Calculated properties

DLPNO-CCSD(T)/CBS//B3LYP-D4 plus ωB97M-V/SMD solvation predicts that Si–N bond cleavage by aqueous OH⁻ in the silicon nitride cluster model Si(OH)3-NH2 (3 extra explicit H2O, [etchant] = 1 M, associative pathway) (remark: this method missed its lab check) has a relative free energy ΔG of the adduct INT3 at 25 °C with the separated reactants as reference of -8.3 kJ/mol, a G_rel of the 4th TS (Si–N bond-breaking step, 25 °C, separated reactants as reference) of -6.6 kJ/mol and a ΔGPC relative to isolated reactants (T = 25 °C) of -51.3 kJ/mol.
r²SCAN predicts that an H atom (of a hydroxyl; nearest O at 1.006 and 1.67 Å; its O has Zn at 1.97 Å (which has 4 O), Zn at 2.07 Å (4 O), Zn at 2.15 Å (4 O)) at interstitial H (charge +1; as a hydroxyl; nearest metals Zn at 2.4 Å, Zn at 2.5 Å, Zn at 2.6 Å, In at 2.7 Å and Zn at 2.8 Å) in amorphous indium zinc oxide with an atomic In:Zn ratio of 1:3 (remark: such values missed their lab check, which had only other elements; a learned potential made the glass; includes a lasting rearrangement of the glass) has a ²H quadrupole coupling C_Q (eQV_zz/h) of 0.181 MHz and an asymmetry ηQ of the quadrupole coupling tensor of 0.07.
ωB97M-V//ωB97X-D3(BJ) predicts that gas-phase cleavage of Bi(SiH3)2⁺ into Bi(SiH3) and SiH3 with charge retention on SiH3 (remark: not checked against measurements) has a 0 K dissociation energy of 2.56 eV.
r²SCAN+rVV10 predicts that a perovskite (BaTiO3)_8 cell with 2 H inserted interstitially and 1 of the Ba sites left empty (minimum-energy configuration among those sampled, fully optimized, P1 symmetry, a ≤ b ≤ c in pseudocubic notation) (remark: not checked against measurements; includes local shifts around the defects) has a mean Ti polar displacement ⟨ua⟩ of 0.031 Å, an average polar displacement of Ti along b of 0.115 Å and a site-averaged Ti polar displacement δc of 0.125 Å.